Calculated properties

Compound	Space group	System	Method	Work function [eV]	experimental value
orthorhombic intermetallic BaCa$_2$Au$_2$	Cmc2$_1$, no. 36	(110) face, t$_{film}$ = 8.3 Å	mBEEF	2.61	-
TaW2SnS8	Cm	sheet, 2 layers	r2SCAN+SOC	5.95	-
tetragonal intermetallic Co$_2$Al$_3$	I4/mmm, no. 139	(001) face, t$_{film}$ = 14.1 Å	DFT (PBEsol)	3.52	-
orthorhombic Ni$_8$Sn$_2$Sb (nickel tin antimonide)	Immm, no. 71	(001) face, t$_{film}$ = 16.4 Å	DFT-LDA	4.74	-
monoclinic LaScNiS$_3$ (lanthanum scandium nickel sulfide)	P2$_1$/m, no. 11	(010) face, t$_{film}$ = 9.3 Å	r2SCAN+rVV10	4.16	-
monoclinic FeSeS	P2$_1$/c, no. 14	(010) face, t$_{film}$ = 8.3 Å	DFT (PBEsol)	5.01	-
rhombohedral intermetallic Ba$_2$NiZn	R3m, no. 160	(11$\bar{2}$0) face, t$_{film}$ = 8.7 Å	DFT (PBEsol)	2.61	-
TiTe4	P4/mcc	(110) surface, 18.2 Å film	mBEEF	4.66	-
orthorhombic intermetallic Ba$_2$Sr$_3$Pd	Immm, no. 71	(010) face, t$_{film}$ = 11.9 Å	HSE12	2.46	-
tetragonal ordered Sr$_3$In$_{0.5}$Al$_{0.5}$	I4/mmm, no. 139	(100) face, t$_{film}$ = 14.3 Å	DFT (PBEsol)	2.74	-
tetragonal intermetallic Hf$_2$VPt	P4/mmm, no. 123	(110) face, t$_{film}$ = 4.6 Å	BLYP	3.05	-
Ca6AuAg	I4/mmm	(100) surface, 13.0 Å film	r2SCAN+D3(BJ)-ATM	2.85	-
rhombohedral intermetallic BaNiSn$_2$	R$\bar{3}$m, no. 166	(11$\bar{2}$0) face, t$_{film}$ = 6.5 Å	r2SCAN meta-GGA	3.29	-
rhombohedral intermetallic V$_2$Mo$_3$	R$\bar{3}$m, no. 166	(10$\bar{1}$1) face, t$_{film}$ = 7.2 Å	r2SCAN meta-GGA	3.68	-
tetragonal SrTiNiAs$_2$ (strontium titanium nickel arsenide)	I$\bar{4}$m2, no. 119	(100) face, t$_{film}$ = 5.9 Å	HSEsol	3.88	-
trigonal intermetallic Ba$_2$MgSn$_6$	P$\bar{3}$m1, no. 164	(10$\bar{1}$0) face, t$_{film}$ = 6.0 Å	HISS	3.24	-
Sc$_2$Ni$_6$Si (scandium nickel silicide)	-	film, in (100) orientation,, film thickness ~8 Å, plane indexed on the ordered lattice, Co replacing the outermost Ni atoms	vdW-DF-cx	3.72	-
Pd3Ag4	Immm	(100) surface, 7.0 Å film	vdW-DF3-opt1	4.84	-
SrZn2	P63/mmc	(10-10) surface, 10.0 Å film	HSE06 hybrid DFT	2.44	-
intermetallic Fe$_4$PtNi	-	film, in (110) orientation,, slab thickness of about 8 Å, surface indexed in the ordered cell	DFT (PBEsol)	5.03	-
trigonal intermetallic Ti$_6$Ta$_2$Mo	P$\bar{3}$, no. 147	(11$\bar{2}$0) face, t$_{film}$ = 3.9 Å	r2SCAN meta-GGA	4.01	-
rhombohedral intermetallic MgSc$_4$AgZn$_2$	R$\bar{3}$m, no. 166	(11$\bar{2}$0) face, t$_{film}$ = 4.8 Å	r2SCAN meta-GGA	3.84	-
tetragonal intermetallic SrIr$_2$In$_2$	I4/mmm, no. 139	(100) face, t$_{film}$ = 9.0 Å	r2SCAN+SOC	4.00	-
tetragonal intermetallic ScPt$_2$In	P4/mmm, no. 123	(110) face, t$_{film}$ = 7.3 Å	HSE06 hybrid DFT	4.32	-
tetragonal intermetallic TiPd$_5$Cu$_2$	I4/mmm, no. 139	(100) face, t$_{film}$ = 3.9 Å	DFT (PBEsol)	4.93	-
monoclinic La$_8$Al$_2$Ge (lanthanum aluminum germanide)	C2/m, no. 12	(010) face, t$_{film}$ = 7.8 Å	DFT-LDA	3.36	-
tetragonal intermetallic TiPt$_2$Cu	P4/mmm, no. 123	(110) face, t$_{film}$ = 9.1 Å	HSE06 hybrid DFT	4.78	-
trigonal Ir$_3$Si$_2$ (iridium silicide)	P$\bar{3}$m1, no. 164	(11$\bar{2}$0) face, t$_{film}$ = 7.9 Å	DFT-LDA	5.18	-
CaFeC (calcium iron carbide)	-	film, in (100) orientation,, film thickness ~12 Å, plane indexed on the ordered lattice, Y replacing the outermost Ca atoms	v2-sregTM	3.74	-
tetragonal intermetallic Zr$_3$Ti$_2$Ag	P4/mmm, no. 123	(110) face, t$_{film}$ = 10.8 Å	r2SCAN meta-GGA	3.86	-
TiMoC	-	(110) film, about 8 Å thick	DFT (PBEsol)	3.60	-
cubic terbium hexaboride (TbB$_6$)	Pm$\bar{3}$m, no. 221	(111) face, t$_{film}$ = 9.4 Å	DFT (PBEsol)	4.54	TbB6 (Pm-3m): work function 3.26 eV (thermionic emission)